Simulation summary

[PBEsol ΔSCF on r²SCAN+rVV10 geometries] bare TiN(100) surface, C atom (in C2H5; bonded to 3 H and C) of the adsorbed product of the step AlEt3 → AlEt2* + Et*, surface concentration Γ = 0.86 nm⁻² (remark: its lab check passed, but had no case like this; the product may have lower forms): core-level C 1s binding energy (from the Fermi level, calibrated to one measured line) = 284.91 eV
[r²SCAN+rVV10//rev-vdW-DF2] rhodium (100) surface with adsorbed NO, simulation cell of 1.16 nm² in the surface plane: mean adsorption energy per adsorbate (negative if bound) (0.9 per nm²) = -2.83 eV, mean adsorption energy per adsorbate (negative if bound) (3.4 per nm²) = -2.85 eV, mean adsorption energy per adsorbate (negative if bound) (5.2 per nm²) = -2.78 eV, mean adsorption energy per adsorbate (negative if bound) (6.9 per nm²) = -2.77 eV, mean adsorption energy per adsorbate (negative if bound) (8.6 per nm²) = -2.74 eV, mean adsorption energy per adsorbate (negative if bound) (10.3 per nm²) = -2.67 eV
[rev-vdW-DF2] reaction SiH2I2* → SiH2I* + I* on Si-terminated MnP-type RhSi(011) (axes b < a < c) precovered with 4.4 PF3 per nm², simulation cell of 1.58 nm² in the surface plane (remark: not checked against measurements): reaction energy (each species adsorbed separately) = -0.33 eV
[HSE06] monoclinic HfO2, niobium incorporated on the hafnium sublattice next to carbon incorporated on the oxygen sublattice, charge 0, spin 1/2, on the O site with 4 Hf at a mean 2.20 Å, about C1 symmetry, nucleus: O with 3 Hf at 2.14 to 2.24 Å and 1 Nb at 2.23 Å, 2.53 Å from the atom with the most spin (remark: this charge is never the stable one): net p spin on the atom (in its PAW sphere) = 0.053 electrons
[HSE06] wurtzite AlN in P63mc, O on N's site next to Si on Al's site, charge +1, spin 1/2, about Cs symmetry, nucleus: N with 1 Si at 1.78 Å and 3 Al at 1.91 to 1.95 Å, 1.78 Å from the atom with the most spin (remark: this charge is never the stable one): isotropic ¹⁴N hyperfine coupling a = 28.9 MHz, axial ¹⁴N hyperfine coupling b (A∥ = a + 2b) = 3.68 MHz, quadrupole coupling eQVzz/h of ¹⁴N = 0.95 MHz, field-gradient asymmetry η = 0.19, net spin on the atom (in its Voronoi cell) = 0.079 electrons, net s spin on the atom (in its PAW sphere) = 0.010 electrons
[optB88-vdW//rev-vdW-DF2] CO* elimination from Ir(acac)(CO)2* to Ir(acac)(CO)* on Ir(211) precovered by 2.2 B per nm², 1.82 nm² cell, acac: acetylacetonate (remark: the same calculation in rev-vdW-DF2 missed its lab check on clean surfaces' barriers; it binds differently on the clean surface): energy of the transition state less that on the clean surface, both relative to the gas = 0.90 eV
[r2SCAN] Ge in Fd-3m, interstitial C at the 30° Shockley partial, Burgers vector 1/6⟨112⟩, line along ⟨110⟩, glide plane (111), core structure: glide set, with its core atoms paired along the line, one defect per 16.1 Å of line (remark: this method missed its lab check in Si): binding energy to the dislocation (positive if they attract, Fermi level at mid-gap, charge -1 at the core and 0 in the bulk) = 1.73 eV, binding energy to the dislocation (positive if they attract, charge 0) = 1.63 eV
[r²SCAN+rVV10] amorphous InGaZnO4 with 6.9 OH per nm², band of the bend of OH bonded to Ga and W (the lower in wavenumber of 2 such; one mode per cell) at the reacting site before the step O-WF5* + H2O → O-WF4(OH)* + HF (earlier: WF6 binds at O-H and loses F as HF), 1.2 nm² cell (remark: one small patch, and a learned potential made the glass): share of the named motion in the band = 70 %
[HSE06] GeO2 on Ge(001), O atom (bonded to 2 Ge at 1.72 to 1.73 Å with an angle of 158°; 3.6 Å from the defect's centre; 2.9 Å into the amorphous GeO2 from the interface) at a Ge dangling bond (backed by two Ge and one O) with added F (charge 0; 0.1 Å into the Ge from the interface) in a stack (remark: one small model of the interface): intrinsic-atomic-orbital (IAO) charge of O (ground state) = -0.85 e
[a mean-field microkinetic model on optB88-vdW//rev-vdW-DF2 (worse than guessing on published processes)] thermal ALD of Cu on Cu(111) from Cu(P(CH3)3)Cp, then NH3, then H2, doses: 10 Pa for 2 s then 100 Pa for 10 s then 100 Pa for 10 s, with 5 s purges (remark: this model missed its lab check; the precursor already loosens a ligand as it lands; the model has no sink for the precursor's carbon, so any that stays limits growth; no growth of Cu; that may be false, as this functional puts deposition too far uphill): net Cu growth per cycle (100 °C) = 0.13 atoms/nm²
[r2SCAN] amorphous phase of In-Ga-Zn-O with 3:2:1 cation stoichiometry, Ga atom (bonded to 5 O; 3.81 Å from the defect) at an O vacancy holding two H (charge 0; as two H on metals; the missing O was bonded to 2 In and 1 Ga; nearest metals Ga at 2.0 Å, In at 2.0 Å, In at 2.2 Å, Ga at 3.2 Å and Ga at 3.4 Å) (remark: such values missed their lab check; a learned potential made the glass): quadrupole coupling C_Q of ⁷¹Ga = 17.8 MHz, field-gradient asymmetry η = 0.82
[rev-vdW-DF2] reaction NO* → N* + O* on Al/Cu-terminated η2-CuAl(001) (axes b < c < a): N-O distance in the transition state (breaking bond) = 1.84 Å, magnitude of the transition state's imaginary frequency (rigid slab) = 454 cm-1, net Bader charge on the adsorbate in the transition state = -2.48 e, zero-point correction to the forward barrier = -0.03 eV
[optB88-vdW//rev-vdW-DF2] NH3* → NH2* + H* on Ru(0001) with 1.9 Me-amd per nm², 1.59 nm² cell, Me-amd: N,N'-dimethylacetamidinate (remark: the same calculation in rev-vdW-DF2 missed its lab check on clean surfaces' barriers): activation barrier from the adsorbed reactant = 1.21 eV, reverse activation barrier from the separately adsorbed products = 1.42 eV
[r²SCAN with semicore states] gallium zinc oxide (amorphous, 5 Ga per 1 Zn), O atom (bonded to 3 Ga at 1.91 to 2.09 Å), quenched sample no. 8, free of defects (remark: such values missed their lab check; a learned potential made the glass): quadrupole coupling C_Q of ¹⁷O = 2.57 MHz
[PBEsol on rescaled r²SCAN geometries] hexagonal B2Nb in P6/mmm, no. 191, hydrogen trapped by the niobium vacancy, H neighboring 1 B, incl. Nb vacancy formation, μ_H from H2(g), μ_Nb from pure Nb (remark: not checked against measurements; the real crystal is probably full of vacancies, unlike this ideal one): solution energy (without zero-point energy) = 2.85 eV, solution energy (with zero-point energy from r2SCAN) = 2.92 eV
[PBE0-D3(BJ) on r²SCAN+rVV10 geometries] a-SrTiO3, reaction Sr-O + H2 → Sr-H + H-O of one molecule with one Sr-O bond, attack at Sr in 7-fold O coordination, breaking a typical 2.59 Å bond to O, which has 1 Ti and 3 Sr nearest neighbors and bond angles of 89°, 97° and 110° with that bond (remark: a learned potential made the glass): calculated gap of the cell at Γ (before the molecule comes) = 5.50 eV, calculated gap of the cell at Γ (with the molecule beside it, before it reacts) = 5.30 eV
[HSE06] HfO4Zr in Pc, no. 7, nitrogen incorporated on the oxygen sublattice next to nitrogen incorporated on the oxygen sublattice, polar orthorhombic phase, Hf and Zr in alternate (001) planes, charge +3, spin 1/2, on the O site with 2 Hf and 1 Zr at a mean 2.11 Å and the O site with 2 Hf and 2 Zr at a mean 2.19 Å, about C1 symmetry, nucleus: Zr with 5 O at 1.97 to 2.20 Å and 2 N at 2.26 to 2.42 Å, 2.42 Å from the atom with the most spin (remark: the isotropic part is numerically unsure by about 3 MHz; the isotropic part lacks core polarization): principal ⁹¹Zr hyperfine value (smallest in size) = 3.20 MHz, principal ⁹¹Zr hyperfine value (middle in size) = 25.9 MHz, principal ⁹¹Zr hyperfine value (largest in size) = 27.0 MHz
[ωB97M-V/C-PCM//B3LYP-D4] H3PO4-mediated Hf–O bond scission in the HfO2 model cluster Hf(OH)2F-OHf(OH)3 in water, extra explicit waters: 3, etchant: 1 M, path: new group binds to the metal first (remark: this method missed its lab check; includes the metal's uptake of water; the metal may hold too few waters; forms with a further bridge, which can be much lower, were left out): Gibbs energy of the reactant complex relative to the separated reactants (25 °C) = -138.3 kJ/mol, Gibbs energy of the first transition state relative to the separated reactants (Hf-O forms, 25 °C) = -143.4 kJ/mol, Gibbs energy of the first intermediate relative to the separated reactants (with the bond whole and a new group other than water on the metal, 25 °C) = -211.3 kJ/mol, Gibbs energy of the second transition state relative to the separated reactants (H transfer, 25 °C) = -173.9 kJ/mol, Gibbs energy of the second intermediate relative to the separated reactants (with the bond whole and a new group other than water on the metal, 25 °C) = -194.1 kJ/mol, Gibbs energy of the third transition state relative to the separated reactants (Hf-O breaks, 25 °C) = -138.5 kJ/mol
[PBEsol ΔSCF on r²SCAN geometries] 4H-CSi in P6_3mc, no. 186, fluorine in an interstitial position next to a silicon vacancy, 4H polytype, charge -3, on the Si site with 4 C at 1.88 to 1.89 Å, atom: F with 1 C at 1.42 Å, part of the defect (remark: such values missed their lab check, which had only other elements): core-level F 1s binding-energy shift (relative to F on C's site at charge +1) = -3.85 eV
[PBEsol] anatase TiO2 with 1 Dy for Ti and 1 interstitial H in 16 formula units, lowest arrangement found, stress-free, space group Pm, the ideal anatase cell's axes a ≤ b (remark: the same calculation in PBEsol on the r2SCAN+rVV10 structure missed its lab check): optical permittivity along a = 6.38, optical permittivity along b = 6.49, optical permittivity along c = 5.95
[optB88-vdW//rev-vdW-DF2] Al(CH3)2Cl adsorbed on Al-terminated Al3Ta(110) precovered with 7.2 Br per nm², simulation cell of 1.4 nm² in the surface plane (remark: the same calculation in rev-vdW-DF2 missed its lab check on clean surfaces; the surface itself rearranges; the layer rearranges into a lower form than its reference; may include a further rebuilding of the surface; it binds differently on the clean surface): change in adsorption energy from the clean surface (positive if weaker) = 0.80 eV
[DD-r²SCAN] Si, cobalt in an interstitial position next to zinc on a lattice site, M_tot = 0 μ_B at q = +1, M_tot = 1 μ_B at q = 0 (remark: may be a broken-symmetry spin state; the spin is unsure): transition level above valence band (+1/0) = 0.07 eV, transition level below conduction band (+1/0) = 1.08 eV
[RPBE ΔSCF on r²SCAN+rVV10 geometries] bare C54-TiSi2(001), C atom (in C3H9Si; bonded to 3 H and Si, and to Ti of the surface) of reacted SiMe3F (split into C3H9Si (on Si and Ti) and F (on Ti)), coverage 0.64 per nm² (remark: not checked against measurements; the thin slab distorts; the surface is metastable, as it has a lower form; other products may be lower): core-level C 1s binding-energy shift (relative to C bonded to 3 H and Si in gaseous SiMe3F, after adding the adsorbate-free surface's work function) = -1.88 eV
[RPBE on rescaled r²SCAN geometries] cubic AlSc in Pm-3m, no. 221, free-standing (110) slab, 0.24 nm thick,, 1 monolayer (remark: not checked against measurements; the relaxation wasn't fully converged): excess energy over the bulk crystal (0 K) = 1.232 eV/atom, excess energy per nominal surface area (0 K) = 1.20 J/m²
[ωB97X-D3(BJ)] gaseous W(CH3O)2Cp2: dipole moment = 3.16 D
[r²SCAN with semicore states] amorphous Ga-Zn oxide (Ga:Zn = 1:5), Zn atom (bonded to 4 O at 1.92 to 2.08 Å), defect-free, quenched sample 7 (remark: such values missed their lab check; a learned potential made the glass): quadrupole coupling C_Q of ⁶⁷Zn = -23.4 MHz
[HSE06] tetragonal HfO4Si in I4_1/amd, no. 141, lead incorporated on the hafnium sublattice (remark: a charge may not be stable): emission width at 300 K (hole capture at charge -1) = 0.73 eV
[r2SCAN] wurtzite AlN with In on 8.33% of the cation sites and La on 8.33% of the cation sites, stress-free, one quasi-random Al40In4La4N48 cell, lowest unconstrained path found for polarization reversal in 48 formula units (remark: not checked against measurements): switching barrier = 63.1 meV per formula unit
[HSE06] monoclinic ZrO2 in P21/c, Ag on Zr's site, net spin 1 μB at charge -2 and 0 μB at charge -3 (remark: such barriers missed their lab check, and real ones can be far lower): classical capture barrier from the configuration-coordinate curves (electron capture at charge -2) = 0.41 eV, Marcus capture barrier (electron capture at charge -2) = 0.37 eV
[PBEsol] a 6-atom Re cluster on α-cristobalite SiO2(101) with 2.4 OSiMe3 and 2.4 OH per nm², lowest form found, unreacted with the surface (remark: the same calculation in r2SCAN+rVV10 missed its lab check; may include a change of the surface itself; an atom lies within the surface; rests on an intact structure that is metastable against reacting with the surface): energy per atom relative to the bulk metal = 3.51 eV, binding energy per atom against free atoms (positive if bound) = 5.28 eV, energy to split into adsorbed clusters of 4 and 2 atoms = 8.04 eV
[CCSD(T) with a fixed core hole on r²SCAN+rVV10 geometries] gaseous acetaldehyde (MeCHO), C atom (bonded to H, O and C), isolated molecular species: core-level C 1s binding-energy shift (relative to C bonded to 4 H in gaseous CH4) = 3.23 eV
[HSE06 on r²SCAN geometries] amorphous In-Ga oxide (In:Ga = 1:5), O atom (neighbours Ga at 1.81 Å (which has 4 O), Ga at 1.88 Å (5 O), In at 2.16 Å (5 O); 2.51 Å from the defect) at an O vacancy holding one H (charge -1; as H on metal; the missing O was bonded to 1 In and 2 Ga; nearest metals Ga at 1.3 Å, Ga at 2.0 Å, In at 2.2 Å, Ga at 3.5 Å and Ga at 3.6 Å) (remark: such values missed their lab check; a learned potential made the glass; metals trap two of the electrons, and in HSE06 such forms are almost never as stable as charge +1): quadrupole coupling C_Q of ¹⁷O = 5.74 MHz, field-gradient asymmetry η = 0.52